GGA-PBEsol predicts that orthorhombic Sr4Ti4O11 in No. 25 has a volume of 12 Å³ per atom. r²SCAN predicts that orthorhombic Sr2FeCoN4 in No. 36 has a volume of 14 Å³ per atom. GGA-PBEsol predicts that Sc5Bi4Te in I4/mmm has a volume of 26 Å³ per atom. PET-OMat-S (machine-learned potential) predicts that Ru2Ni2Cu in P-3m1 has a volume of 12 Å³ per atom. HSE predicts that Zn2CdTe3 in Cmc21 has a volume of 31 Å³ per atom. r2SCAN+SOC gives tetragonal Ca2PtAu in No. 123 a volume of 22 Å³ per atom. r2SCAN+D3(BJ) predicts that Mg4CuZn in I422 has a volume of 18 Å³ per atom. r²SCAN gives Co3Ni in Pmmn a volume of 11 Å³ per atom.